DFT results

Task: estimate the PET-OMat-S (machine-learned potential) result for VHf2C3 (I4/mmm).
Answer: frequency of the lowest Γ-point optical mode (negative values denote imaginary frequencies) 134.4 cm-1

Q: What does DFT-PBEsol give for hexagonal close-packed yttrium (biaxial ε_∥ = +1.2%, (0001) plane)?
A: The frequency of the lowest Γ-point optical mode (negative values denote imaginary frequencies) is 92.64 cm-1.

Q: What does MACE-MPA-0 (machine-learned potential) give for Al2GaInSe6 (R3)?
A: The frequency of the lowest Γ-point optical mode (negative values denote imaginary frequencies) is 39.95 cm-1.

Task: estimate the PET-MAD-S 1.6 (machine-learned potential) result for Al3Ga2InSb6 (P31m).
Answer: frequency of the lowest Γ-point optical mode (negative values denote imaginary frequencies) 45.14 cm-1

Q: What does PET-OMAD-S (machine-learned potential) give for ZnCdSeTe (P3m1) (+2.4% axial strain along [11-20] at fixed cross-section)?
A: The frequency of the lowest Γ-point optical mode (negative values denote imaginary frequencies) is 36.98 cm-1.

Task: estimate the DFT-PBEsol result for CuLiIBr (P3m1).
Answer: frequency of the lowest Γ-point optical mode (negative values denote imaginary frequencies) 37.96 cm-1 and orientationally averaged electronic relative permittivity ε_r,∞ 4.455

Task: estimate the PBE+D3(BJ) result for Cd2ZnI6 (P-3m1).
Answer: frequency of the lowest Γ-point optical mode (negative values denote imaginary frequencies) 13.73 cm-1

Q: What does DFT-r2SCAN give for wurtzite CdS (P63mc)?
A: The frequency of the lowest Γ-point optical mode (negative values denote imaginary frequencies) is 42.72 cm-1.

Task: estimate the MACE-MPA-0 (machine-learned potential) result for Hf2LaNaO6 (P4/mmm).
Answer: frequency of the lowest Γ-point optical mode (negative values denote imaginary frequencies) -71.83 cm-1

Q: What does MACE-MPA-0 (machine-learned potential) give for lead zirconate titanate 50/50 (Pb2ZrTiO6) (P4/mmm) (using the Ba2ZrTiO6 cell parameters)?
A: The frequency of the lowest Γ-point optical mode (negative values denote imaginary frequencies) is -297.5 cm-1.

Task: estimate the DFT-PBE result for Pt2Na (Fd-3m) (using the NaAg2 cell parameters).
Answer: frequency of the lowest Γ-point optical mode (negative values denote imaginary frequencies) 56.39 cm-1

Task: estimate the DFT (LDA) result for a sheet of platinic oxide (PtO2) (biaxial strain ε_∥ = +1.6%).
Answer: frequency of the lowest Γ-point optical mode (negative values denote imaginary frequencies) 494.4 cm-1

Task: estimate the DFT-r2SCAN result for NbZrN2 (P4/mmm).
Answer: frequency of the lowest Γ-point optical mode (negative values denote imaginary frequencies) 135.3 cm-1

Q: What does DFT-PBE give for a sheet of BiSbSe3?
A: The frequency of the lowest Γ-point optical mode (negative values denote imaginary frequencies) is 38.51 cm-1.

Q: What does DFT (LDA) give for rhombohedral germanium(II) telluride?
A: The frequency of the lowest Γ-point optical mode (negative values denote imaginary frequencies) is 72.11 cm-1.

Q: What does DFT-PBEsol give for Zr2Ag (I4/mmm) (at 1.5 GPa)?
A: The frequency of the lowest Γ-point optical mode (negative values denote imaginary frequencies) is 122.3 cm-1.

Q: What does MEAM (force field) give for B2 FeCo (biaxial ε_∥ = -1.2%, (001) plane)?
A: The frequency of the lowest Γ-point optical mode (negative values denote imaginary frequencies) is 287.0 cm-1.

Q: What does MACE-MPA-0 (machine-learned potential) give for GeTaCSn (Pmm2) (remark: doubtful: it relaxed to a cell whose proportions differ from the given one's by over 8%)?
A: The frequency of the lowest Γ-point optical mode (negative values denote imaginary frequencies) is 40.17 cm-1.

Task: estimate the DFT-PBEsol result for cubic barium zirconium oxide.
Answer: frequency of the lowest Γ-point optical mode (negative values denote imaginary frequencies) 96.94 cm-1 and orientationally averaged electronic relative permittivity ε_r,∞ 4.938
In the lab, it shows an electronic permittivity of 4.

Task: estimate the LAK result for a sheet of tungsten(IV) selenide (WSe2).
Answer: frequency of the lowest Γ-point optical mode (negative values denote imaginary frequencies) 171.9 cm-1

Q: What does Stillinger-Weber (force field) give for ordered HgS0.5Se0.5 (Cm)?
A: The frequency of the lowest Γ-point optical mode (negative values denote imaginary frequencies) is 48.66 cm-1.

Task: estimate the DFT-PBEsol result for rutile titanium(IV) oxide (sheared by +1.5% between the [100] and [001] axes) (remark: doubtful).
Answer: frequency of the lowest Γ-point optical mode (negative values denote imaginary frequencies) 68.90 cm-1

Q: What does PET-OMat-S (machine-learned potential) give for Ni2Pt2GeSi3 (P4mm)?
A: The frequency of the lowest Γ-point optical mode (negative values denote imaginary frequencies) is 68.59 cm-1.

Task: estimate the DFT-PBE result for tungsten silicide (WSi2) (Immm) (using the TiSi2 cell parameters).
Answer: frequency of the lowest Γ-point optical mode (negative values denote imaginary frequencies) 216.8 cm-1